DFT results

## a shorted capacitor of wurtzite Al0.67Sc0.33N (0001) between W(110) electrodes, 8 cation planes thick, ordered alloy with zigzag chains of the rarer cation, bcc W strained to fit the film, abrupt single-domain model, with 1 N added for each outermost cation at its top interface, polarized toward the top interface, at the interface that the polarization points toward
r2SCAN+rVV10 results
remark: not checked against measurements
areal density of contacts from the film's Al to the electrode's W: 7.2 per nm²
shortest length of contacts from the film's Al to the electrode's W: 3.29 Å
mean length of contacts from the film's Al to the electrode's W: 3.33 Å